formula	space group	case	method	remark	result
Hf3VC4	Pm-3m	-	PBEsol+DMFT	-	max. long-lived d moment (PM state) 0.194 Bohr magnetons; max. d-shell μ_inst 1.757 Bohr magnetons; quasi-particle mass in units of the bare band mass 1.113
Mn4HgSTe4	R3m	-	PBEsol+DMFT	not the ground state	max. long-lived d moment (PM state) 4.857 Bohr magnetons; max. d-shell μ_inst 4.872 Bohr magnetons
TaNbAsBi	Pmm2	-	PBEsol+DMFT	-	max. long-lived d moment (PM state) 0.000 Bohr magnetons; max. d-shell μ_inst 1.791 Bohr magnetons; quasi-particle mass in units of the bare band mass 1.059
B2 RuAl	-	-	PBEsol+DMFT	-	max. long-lived d moment (PM state) 0.124 Bohr magnetons; max. d-shell μ_inst 1.409 Bohr magnetons; quasi-particle mass in units of the bare band mass 1.197
TaNbN	P-3m1	-	PBEsol+DMFT	-	max. long-lived d moment (PM state) 0.077 Bohr magnetons; max. d-shell μ_inst 1.676 Bohr magnetons; quasi-particle mass in units of the bare band mass 1.050
Li2Nb2Se3Te	P3m1	-	PBEsol+DMFT	-	max. long-lived d moment (PM state) 0.062 Bohr magnetons; max. d-shell μ_inst 1.723 Bohr magnetons
TaCoGe	P4/nmm	-	PBEsol+DMFT	-	max. long-lived d moment (PM state) 0.128 Bohr magnetons; max. d-shell μ_inst 1.394 Bohr magnetons; quasi-particle mass in units of the bare band mass 1.207
ordered Ti0.5Zr0.5GeSi	F222	-	PBEsol+DMFT	-	max. long-lived d moment (PM state) 0.082 Bohr magnetons; max. d-shell μ_inst 1.621 Bohr magnetons; quasi-particle mass in units of the bare band mass 1.063
RhAl	P4/mmm	-	PBEsol+DMFT	-	max. long-lived d moment (PM state) 0.000 Bohr magnetons; max. d-shell μ_inst 1.120 Bohr magnetons; quasi-particle mass in units of the bare band mass 1.070
Li2Ag2TiS4	C222	-	PBEsol+DMFT	-	max. long-lived d moment (PM state) 0.000 Bohr magnetons; max. d-shell μ_inst 1.503 Bohr magnetons
Sc3Ru2Tl	P4/mmm	-	PBEsol+DMFT	-	max. long-lived d moment (PM state) 0.071 Bohr magnetons; max. d-shell μ_inst 1.446 Bohr magnetons; quasi-particle mass in units of the bare band mass 1.052
TaVCr4Ga2	I4/mmm	-	PBEsol+DMFT	-	max. long-lived d moment (PM state) 1.341 Bohr magnetons; max. d-shell μ_inst 2.411 Bohr magnetons; quasi-particle mass in units of the bare band mass 2.571
V3Mn2Co	P4/mmm	-	PBEsol+DMFT	-	max. long-lived d moment (PM state) 0.704 Bohr magnetons; max. d-shell μ_inst 1.871 Bohr magnetons; quasi-particle mass in units of the bare band mass 1.745
ZnPd5As	P4/mmm	-	PBEsol+DMFT	-	max. long-lived d moment (PM state) 0.015 Bohr magnetons; max. d-shell μ_inst 0.666 Bohr magnetons; quasi-particle mass in units of the bare band mass 1.022
Ca5VO6	C2/m	[010] axis strained uniaxially by +2%	PBEsol+DMFT	not the ground state	max. long-lived d moment (PM state) 2.939 Bohr magnetons; max. d-shell μ_inst 3.006 Bohr magnetons
Cu3Au-type TiPt3	-	-	PBEsol+DMFT	-	max. long-lived d moment (PM state) 0.122 Bohr magnetons; max. d-shell μ_inst 1.552 Bohr magnetons; quasi-particle mass in units of the bare band mass 1.077
Ba2RuN2	I4/mmm	-	PBEsol+DMFT	-	max. long-lived d moment (PM state) 0.000 Bohr magnetons; max. d-shell μ_inst 1.332 Bohr magnetons
VWSi2C4	P3m1	-	PBEsol+DMFT	-	max. long-lived d moment (PM state) 0.105 Bohr magnetons; max. d-shell μ_inst 1.674 Bohr magnetons; quasi-particle mass in units of the bare band mass 1.052
full-Heusler MnIr2Al	-	-	PBEsol+DMFT	-	max. long-lived d moment (PM state) 3.690 Bohr magnetons; max. d-shell μ_inst 3.837 Bohr magnetons
YRuZnSi2	I-4m2	-	PBEsol+DMFT	-	max. long-lived d moment (PM state) 0.166 Bohr magnetons; max. d-shell μ_inst 1.422 Bohr magnetons; quasi-particle mass in units of the bare band mass 1.108
SrRu3Ga2	P6/mmm	-	PBEsol+DMFT	-	max. long-lived d moment (PM state) 0.419 Bohr magnetons; max. d-shell μ_inst 1.555 Bohr magnetons; quasi-particle mass in units of the bare band mass 1.470
CoRh2Pt	I-4m2	-	PBEsol+DMFT	-	max. long-lived d moment (PM state) 1.341 Bohr magnetons; max. d-shell μ_inst 1.842 Bohr magnetons; quasi-particle mass in units of the bare band mass 2.322
CoCu5	P4/mmm	cell parameters taken from CoPt5	PBEsol+DMFT	-	max. long-lived d moment (PM state) 1.838 Bohr magnetons; max. d-shell μ_inst 1.945 Bohr magnetons
Nb5Ni	Cmmm	biaxial ε∥ = -2%, (001) plane	PBEsol+DMFT	-	max. long-lived d moment (PM state) 0.137 Bohr magnetons; max. d-shell μ_inst 1.749 Bohr magnetons; quasi-particle mass in units of the bare band mass 1.171